Simulation summary

With r²SCAN, we obtain for the Cu-Au-Al compound Cu4Au2Al (Cmmm, orthorhombic) a B0 of 137 GPa.

Calculations on Al4VO7 (Cmcm) with r2SCAN+U yield an elastic stiffness C11 of 256 GPa, an elastic stiffness C12 of 105 GPa, an elastic stiffness C13 of 109 GPa, an elastic stiffness C22 of 153 GPa, an elastic stiffness C23 of 71.8 GPa and an elastic stiffness C33 of 265 GPa.